Computed values

compound & space group & theory & enthalpy of formation [eV per atom] \\
\hline
NiTeS & No. 62 & r2SCAN & -0.27 \\
SnGeSe$_2$ & No. 8 & r2SCAN & -0.28 \\
KAgTa2Si4O14 & P21 & r2SCAN & -2.82 \\
1T-iridium ditelluride & - & optB86b-vdW & -0.23 \\